Formula & Case & Theory & Remark & Result \\
\hline
HCl adsorbed at 3.8 SiCl nm⁻² precoverage on the Ni-terminated δ-Ni2Si(100) surface (axes b<a<c) & 1.05 nm² cell & r²SCAN+rVV10//rev-vdW-DF2 & the same calculation in rev-vdW-DF2 missed its lab check on clean surfaces & adsorbate binding energy (negative = attractive) -0.83 eV \\
EtOH adsorbed on Ge(111), with one Cl on each top Ge atom & coverage 0.80 per nm², intact & HSE06-D3//r²SCAN+rVV10 & not checked against measurements & electronic adsorption energy ΔE_ads, exothermic negative -0.24 eV \\
Rh(MeCp)(chd) adsorbed on Rh(100) & chd: 1,3-cyclohexadiene & r²SCAN+rVV10//rev-vdW-DF2 & the same calculation in rev-vdW-DF2 missed its lab check; an adsorbed state has a lower form, perhaps behind a barrier & adsorbate binding energy (negative = attractive) -2.19 eV; formation energy with Rh(s), CH4(g) and H2(g) as reference states 12.49 eV \\
cyclo[CH2CH2CH2CH2CH2CH2CH2CH2] adsorbed on the mixed Al/Cu termination of η2-CuAl(001), axes labelled b < c < a & - & rev-vdW-DF2 & this method missed its lab check & adsorbate binding energy (negative = attractive) -0.58 eV; ΔE_form (ref. CH4(g) and H2(g)) 4.89 eV \\
MoF5 adsorbed on Mo(110) precovered with 10.7 Si per nm² & 1.12 nm² cell & RPBE//rev-vdW-DF2 & the same calculation in rev-vdW-DF2 missed its lab check on clean surfaces; a ligand has nearly left the adsorbed molecule & adsorbate binding energy (negative = attractive) -1.67 eV \\
GaMe3 adsorbed on fluorinated wurtzite ZnO(0001), with 5.6 bridging F per nm² & coverage 0.92 per nm², intact & HSE06-D3//r²SCAN+rVV10 & not checked against measurements; the slab has an unscreened polarization field & electronic adsorption energy ΔE_ads, exothermic negative -1.24 eV \\
SiF4 on the Si-terminated (110) surface of Mo3Si precovered with 14.8 F/nm² & 1.35 nm² cell & r²SCAN+rVV10//rev-vdW-DF2 & the same calculation in rev-vdW-DF2 missed its lab check on clean surfaces; the surface itself rearranges; the layer rearranges into a lower form than its reference; may include a further rebuilding of the surface & adsorbate binding energy (negative = attractive) -0.27 eV; shift in adsorption energy vs. the clean surface (positive if weaker) 0.01 eV \\
AlHCl2 on the Al-terminated (110) surface of D0₂₃ ZrAl3 & - & rev-vdW-DF2 & this method missed its lab check & adsorbate binding energy (negative = attractive) -2.16 eV; formation energy with Al(s), HCl(g) and H2(g) as reference states -3.83 eV \\